First-principles data

According to DFT (r2SCAN), Rb2RuClBr5 (space group I4mm, #107) has a lowest q = 0 optical phonon frequency ν_opt (minus sign if imaginary) of -41.29 1/cm.